When an isolated neutral P–In atom pair (lowest electronic state found, spin-unrestricted) is calculated with scalar-relativistic r²SCAN, the net unpaired electron count at an internuclear distance of 0.25 Å is 0.00, the net unpaired electron count at an internuclear distance of 0.3 Å is 2, the net unpaired electron count at an internuclear distance of 0.35 Å is 2, the net unpaired electron count at an internuclear distance of 0.4 Å is 2, the net unpaired electron count at an internuclear distance of 0.45 Å is 0.00 and the net unpaired electron count at an internuclear distance of 0.5 Å is 0.00.